Simulation summary

formula, space group, case, functional, result
SnVS2Se2, "Pm, no. 6", "+4.5% equibiaxial strain in (100), other strain components zero", rev-vdW-DF2, mean distance to the closest neighbouring atom 2.476 Å; shortest center-to-vertex distance in the Se coordination polyhedron 2.402 Å; maximum first-shell Se–neighbour separation r_max 2.736 Å
Cd3Hg2Se4Te, "Imm2, no. 44", using the Hg2Zn3Se4Te cell parameters, r2SCAN, mean distance to the closest neighbouring atom 2.567 Å; average Cd-site bond length (4 nearest neighbors) 2.570 Å